Simulation summary

AgO4I (I-42m, no. 121), +2% biaxial strain in the (001) plane, other dimensions held by DFT-LDA => calculated band gap 0.27 eV [experiment: unstrained AgO4I (I41/a): band gap 1.69 eV (direct)]
WMoS3Se (P3m1), +2.4% biaxial strain in the (0001) plane by GW (G0W0@PBE) => calculated band gap 0.98 eV
Se5S (P1) by GLLB-SC => calculated band gap 1.80 eV
ordered Ga0.5Al0.5N (Cm, no. 8) by HSE06@PBE => calculated band gap 3.94 eV
ordered Si0.5Ge0.5 (Pmma, no. 51), -2.4% uniaxial strain along [001], other dimensions held by GGA-PBE => calculated band gap 0.38 eV [experiment: Si0.5Ge0.5 (alloy, amorphous): optical gap 1.45 eV (film, hydrogenated a-Si,Ge:H, about 50 at.% Ge, glow discharge, Tauc plot)]
InGaScAlO6 (R3, no. 146), -0.5% uniaxial strain along [0001] by DFT-LDA => calculated band gap 3.02 eV
thallium gallium telluride (TlGaTe2), 2D form by HSE => calculated band gap 1.28 eV
lutetium oxychloride (LuOCl) (P4/nmm, no. 129) by HSE => calculated band gap 5.99 eV